{"formula": "monoclinic Pb5Sn2S7 (lead tin sulfide)", "sg": "C2/m", "case": "at 2 GPa", "xc": "PBEsol", "reflectance at 589 nm [%]": 51.02, "refractive index at 589 nm": 5.013, "extinction coefficient at 589 nm": 2.187, "refractive index at 193 nm": 0.994, "extinction coefficient at 193 nm": 1.670}
{"formula": "Cr3Si-type Nb3Si", "case": "biaxially strained by +1.2% in the (111) plane", "xc": "PBEsol", "reflectance at 589 nm [%]": 57.22, "refractive index at 589 nm": 3.581, "extinction coefficient at 589 nm": 3.535, "refractive index at 193 nm": 1.871, "extinction coefficient at 193 nm": 2.501}
{"formula": "CsCl-type TiRu", "xc": "PBEsol", "reflectance at 589 nm [%]": 59.11, "extinction coefficient at 589 nm": 3.567, "refractive index at 193 nm": 0.864}
{"formula": "NbMoS4", "sg": "P2/m", "xc": "r²SCAN+D3(BJ)", "remark": "doubtful: the result may have an error that comes from the set-up or the analysis", "reflectance at 589 nm [%]": 25.88, "refractive index at 589 nm": 1.751, "extinction coefficient at 589 nm": 1.372}
{"formula": "orthorhombic TaTi3C2Ge2", "sg": "Pmm2", "case": "+0.8% uniaxial strain parallel to [001]", "xc": "r²SCAN", "reflectance at 589 nm [%]": 46.81, "refractive index at 589 nm": 3.608, "extinction coefficient at 589 nm": 2.429, "refractive index at 193 nm": 1.599, "extinction coefficient at 193 nm": 2.407}
{"formula": "trigonal K2MoF6 (potassium molybdenum fluoride)", "sg": "P-3m1", "xc": "vdW-DF2", "reflectance at 589 nm [%]": 5.702, "refractive index at 589 nm": 1.627, "extinction coefficient at 589 nm": 0.001, "refractive index at 193 nm": 1.508, "extinction coefficient at 193 nm": 0.667}
{"formula": "tetragonal RuPdSi (ruthenium palladium silicide)", "sg": "P4/nmm", "case": "lattice parameters set to CoPdSi values", "xc": "r²SCAN", "reflectance at 589 nm [%]": 53.61, "refractive index at 589 nm": 2.334, "extinction coefficient at 589 nm": 3.002, "refractive index at 193 nm": 1.686, "extinction coefficient at 193 nm": 1.929}
{"formula": "orthorhombic Cu2HgSnS2Te2", "sg": "Fmm2", "xc": "r²SCAN", "reflectance at 589 nm [%]": 31.10, "refractive index at 589 nm": 3.051, "extinction coefficient at 589 nm": 1.141, "refractive index at 193 nm": 1.747, "extinction coefficient at 193 nm": 1.825}
{"formula": "hexagonal Ag-Zn-Ga compound Ag6ZnGa", "sg": "P-6m2", "case": "at 6 GPa", "xc": "r²SCAN", "reflectance at 589 nm [%]": 82.77, "refractive index at 589 nm": 0.906, "extinction coefficient at 589 nm": 4.170, "refractive index at 193 nm": 1.084, "extinction coefficient at 193 nm": 1.477}
{"formula": "rhombohedral Ga8As7Sb", "sg": "R3", "xc": "PBEsol", "reflectance at 589 nm [%]": 51.96, "refractive index at 589 nm": 5.021, "extinction coefficient at 589 nm": 2.357, "refractive index at 193 nm": 0.924, "extinction coefficient at 193 nm": 2.585}
{"formula": "orthorhombic Zn2SeTe", "sg": "Pmmn", "xc": "r²SCAN", "reflectance at 589 nm [%]": 33.64, "refractive index at 589 nm": 3.719, "extinction coefficient at 589 nm": 0.387, "refractive index at 193 nm": 1.130, "extinction coefficient at 193 nm": 2.087}
{"formula": "monoclinic Nb2MoWSe8 (niobium molybdenum tungsten selenide)", "sg": "Pm", "case": "biaxially strained by -1% in the (001) plane", "xc": "rev-vdW-DF2", "reflectance at 589 nm [%]": 41.15, "refractive index at 589 nm": 4.396, "extinction coefficient at 589 nm": 0.872, "refractive index at 193 nm": 1.409, "extinction coefficient at 193 nm": 2.262}
{"formula": "tetragonal Cu-Ta-W compound CuTa4W5", "sg": "P4/mmm", "xc": "r²SCAN", "reflectance at 589 nm [%]": 60.15, "refractive index at 589 nm": 2.909, "extinction coefficient at 589 nm": 3.731, "refractive index at 193 nm": 1.782, "extinction coefficient at 193 nm": 3.090}
{"formula": "hexagonal VS2 (vanadium disulfide)", "sg": "P-6m2", "xc": "rev-vdW-DF2", "reflectance at 589 nm [%]": 43.51, "refractive index at 589 nm": 3.514, "extinction coefficient at 589 nm": 2.122, "refractive index at 193 nm": 1.150, "extinction coefficient at 193 nm": 1.757}
{"formula": "NaCu2AsSe4", "sg": "P-42m", "case": "on the lattice of AgCu2AsSe4", "xc": "PBEsol", "reflectance at 589 nm [%]": 44.86, "refractive index at 589 nm": 2.441, "extinction coefficient at 589 nm": 2.422, "refractive index at 193 nm": 1.633, "extinction coefficient at 193 nm": 1.940}
{"formula": "tetragonal Mg-Cu-Ga compound Mg4CuGa", "sg": "I422", "xc": "mBEEF", "reflectance at 589 nm [%]": 82.83, "refractive index at 589 nm": 1.418, "extinction coefficient at 589 nm": 5.214, "refractive index at 193 nm": 0.310, "extinction coefficient at 193 nm": 1.654}